SrSi2O5 (Pnma) / r2SCAN+rVV10 / static dielectric constant: 7.5
RuBe2 (P-62m) / r²SCAN / formation energy: 0.02 eV per atom
PbPoO₃ (Cc, monoclinic) / HSE / theoretical band gap: 3.51 eV
Y₃MgAs₃Te (I-43m, cubic) / r²SCAN / formation energy: -1.57 eV per atom
Fe₅O₈ (Cc, monoclinic) / r2SCAN+U / bulk modulus: 167 GPa
Ba₆Sn₂NI (P2₁/c, monoclinic) / HSEsol / theoretical least direct gap: 0.89 eV / density: 5.03 g/cm³ / energy above competing phases: 49 meV/atom
ZrAl3C3 (P63/mmc) / GGA-PBEsol / theoretical band gap: 0.00 eV
InSb₂O₆ (P4₂/mnm, tetragonal) / GGA-PBEsol / density: 6.58 g/cm³ / energy above competing phases: 58 meV/atom / states at Fermi level: 0.16 per eV per atom
rutile manganese dioxide (310) surface / r²SCAN (remark: may be polar) / surface energy: 1.56 J/m²
LiAg2SbS4 (I-42m) / r²SCAN / density: 4.15 g/cm³ / energy above competing phases: 17 meV/atom / cohesive energy: 3.15 eV/atom
Ba₂Sr₄PbFe₄O₁₀Cl₆ (P4/mmm, tetragonal) / r2SCAN+U / density: 4.76 g/cm³ / energy above competing phases: 52 meV/atom
ordered ZnTe₀.₂₅S₀.₇₅ (102) surface (I-42m, tetragonal) / r2SCAN+rVV10 / ionization potential: 6.01 eV